HISS gives S substituting for Se (site 5 of 5) in SnPt4Se10 (P-3m1) (10% S) a density of states within about 0.4 eV of the Fermi level of 0.048 states/eV per atom. r2SCAN+rVV10 gives a neutral H interstitial defect in Fe13Ga9 intermetallic (C2/m, no. 12) (44-atom cell) a density of states within about 0.4 eV of the Fermi level of 0.476 states/eV per atom, a spin polarisation near the Fermi level of -36.76 %, a net spin moment of the cell of 64.62 μB and a largest spin moment on one atom of 2.795 μB. r2SCAN+rVV10 gives Ti2Co4GaAl intermetallic (P4/mmm, no. 123) a density of states within about 0.4 eV of the Fermi level of 0.374 states/eV per atom, a spin polarisation near the Fermi level of 74.34 % and a largest spin moment on one atom of 0.800 μB. r2SCAN+D3(BJ) gives a Ta atom occupying a Mo lattice site in Mo2 S7 Sn2 Te1 (Cm, no. 8) (1 in 6) a density of states within about 0.4 eV of the Fermi level of 0.365 states/eV per atom.